Computed values

compound & symmetry & theory & remark & result & experiment \\
\hline
AgCuCdGeSe3S & P1 & r²SCAN & - & density ρ 5.462 g/cm³; mean NN distance 2.382 Å; lattice parameter a 5.800 Å; lattice constant b 5.830 Å; cell length c 6.930 Å; mean bond length at the Se site for 4-fold coordination 2.531 Å & - \\
RbCdAsF6 & P312 & r²SCAN & - & density ρ 3.742 g/cm³; mean NN distance 2.167 Å; lattice parameter a 5.819 Å; cell length c 5.853 Å; average As-site bond length (6 nearest neighbors) 2.061 Å & - \\
CrIr3 & P2/m & r²SCAN & not the ground state & density ρ 18.77 g/cm³; mean NN distance 2.692 Å; lattice parameter a 4.645 Å; lattice constant b 2.721 Å; cell length c 4.653 Å; β angle of the conventional unit cell 109.0 deg & - \\
rhombohedral Be3ZnSeTe3 & R3m, #160 & r²SCAN & - & density ρ 5.059 g/cm³; mean NN distance 2.398 Å; lattice parameter a 4.003 Å; cell length c 39.31 Å; average Be-site bond length (4 nearest neighbors) 2.419 Å & - \\
Zn4Te3Se & Amm2 & r²SCAN & - & density ρ 5.274 g/cm³; mean NN distance 2.557 Å; lattice parameter a 4.268 Å; lattice constant b 10.46 Å; cell length c 10.20 Å; average Zn-site bond length (4 nearest neighbors) 2.607 Å & - \\
tetragonal Zr5NbAu2 & P-4m2, #115 & r²SCAN & - & density ρ 9.645 g/cm³; mean NN distance 2.789 Å; lattice parameter a 5.469 Å; cell length c 5.428 Å; average Nb-site bond length (2 nearest neighbors) 2.714 Å & - \\
tetragonal AlCdPt2In2 & P-4m2, #115 & r²SCAN & - & density ρ 10.17 g/cm³; mean NN distance 2.696 Å; lattice parameter a 4.433 Å; cell length c 6.308 Å; average Al-site bond length (4 nearest neighbors) 2.644 Å & - \\
trigonal ReSSe & P3m1, #156 & r2SCAN+D3(BJ) & - & density ρ 8.581 g/cm³; mean NN distance 2.433 Å; average Re-site bond length (6 nearest neighbors) 2.447 Å & - \\
CuAg3 & P-6m2 & r²SCAN & - & density ρ 10.05 g/cm³; mean NN distance 2.731 Å; lattice parameter a 2.847 Å; cell length c 9.113 Å; average Cu-site bond length (12 nearest neighbors) 2.769 Å & - \\
monoclinic In2ZnHfN4 & Pm, #6 & r²SCAN & - & density ρ 7.548 g/cm³; mean NN distance 2.059 Å; lattice parameter a 5.577 Å; lattice constant b 3.507 Å; cell length c 5.956 Å; β angle of the conventional unit cell 90.52 deg & - \\
monoclinic ordered CsK0.5Rb0.5O2Cl & Cm, #8 & r²SCAN & - & density ρ 3.090 g/cm³; mean NN distance 2.359 Å; lattice parameter a 15.66 Å; lattice constant b 4.847 Å; cell length c 7.583 Å; β angle of the conventional unit cell 101.2 deg & - \\
rock-salt ZnS & Fm-3m & r²SCAN & - & density ρ 4.990 g/cm³; mean NN distance 2.531 Å; lattice parameter a 5.062 Å; average S-site bond length (6 nearest neighbors) 2.531 Å & ZnS (wurtzite 2H, P63mc): density = 4.089 g/cm³ (X-ray density) \\
rhombohedral In5AlP2As4 & R3, #146 & HSE06 & - & density ρ 5.030 g/cm³; mean NN distance 2.523 Å; lattice parameter a 7.291 Å; cell length c 20.71 Å; mean bond length at the In site for 4-fold coordination 2.609 Å & - \\
orthorhombic Sc2Ni2Sn & Immm, #71 & r²SCAN & - & density ρ 6.328 g/cm³; mean NN distance 2.531 Å; lattice parameter a 4.230 Å; lattice constant b 5.335 Å; cell length c 7.583 Å; average Sn-site bond length (4 nearest neighbors) 2.595 Å & - \\
triclinic BiSbNb2O8 & P-1, #2 & r²SCAN & - & density ρ 6.426 g/cm³; mean NN distance 1.937 Å; lattice parameter a 5.520 Å; lattice constant b 7.659 Å; cell length c 8.085 Å; mean bond length at the Bi site for 6-fold coordination 2.412 Å & - \\
Sn3PbS8 & R-3 & HSE06 & - & density ρ 4.246 g/cm³; mean NN distance 2.364 Å; lattice parameter a 9.622 Å; cell length c 12.00 Å; mean bond length at the Pb site for 6-fold coordination 2.991 Å; mean bond length at the Sn site for 6-fold coordination 2.934 Å & - \\